DFT results

Formula; Space group; Case; Functional; Remark; Lattice relaxation energy in charge state -1, starting from the relaxed structure of charge state -2 [eV]; HR factor, q = -1, starting at the q = -2 geometry; Effective vibrational energy ħΩ of the charge -1 state along the -1/-2 configuration coordinate [meV]; Lattice relaxation energy in charge state -2, starting from the relaxed structure of charge state -1 [eV]; HR factor, q = -2, starting at the q = -1 geometry; Effective vibrational energy ħΩ of the charge -2 state along the -1/-2 configuration coordinate [meV]
monoclinic HfO2; P21/c; interstitial H next to interstitial H, net spin 1 μB at charge -1 and 0 μB at charge -2, in a metastable form at charge -1; HISS; "one charge is never the lowest (negative U); it has rearranged away from the named sites; the pair isn't bound at some charges; such values missed their lab check"; 1.85; 53; 32; 2.13; 49; 40